Computed values

At the transition-state theory on optB88-vdW//r²SCAN+rVV10 level, the reaction MoO2Br* + H2 → MoHOBr(OH)* on a-SiO$_2$ (4.1 OH/nm²) bearing O-MoO$_2$Br* from O-H* + MoO$_2$Br$_2$ → O-MoO$_2$Br* + HBr (10 Pa gas pressure, 1.45 nm² cell) (remark: not checked against measurements; a lower path may exist; one patch of a glass that a learned potential made; the product can fall back, so it assumes a further step that takes 1 s; the slab has a lower form; with estimated vibrations) shows a log10 of the net rate per site in s⁻¹, ignoring competing reactions (150 °C) of -15.1, a log10 of the net rate per site in s⁻¹, ignoring competing reactions (250 °C) of -13.4, a log10 of the net rate per site in s⁻¹, ignoring competing reactions (350 °C) of -13.1 and a log10 of the net rate per site in s⁻¹, ignoring competing reactions (450 °C) of -12.9.